crystal  symmetry  method  a [Å]  observed
rock-salt SeSr  Fm$\bar{3}$m  r2SCAN-L  6.255  a = 6.246 Å (rock salt)
cubic FK  Fm$\bar{3}$m  r2SCAN0  5.297  a = 5.35 Å (single crystal)